| Compound | Space group | Case | Method | Result |
|---|---|---|---|---|
| orthorhombic BaSrZr2O6 | Pmm2 | - | GGA-PBEsol | wavenumber of the lowest-lying optical phonon at the Brillouin zone centre (negative if imaginary) 45.44 cm-1; mean electronic dielectric constant ε∞ 4.776; isotropically averaged refractive index n(λ → ∞) 2.185 |
| cubic copper tantalum telluride | P-43m | - | PET-MAD-S 1.6 (machine-learned potential) | V/N 26.5 Å^3/atom |
| tetragonal LiSbSe2 | I41/amd | -0.75% equibiaxial strain in (100) | r²SCAN | V/N 22.6 Å^3/atom |
| tetragonal MoFeGa2Ge2 | P-4m2 | - | PET-OMat-S (machine-learned potential) | ΔHf -0.02 eV per atom |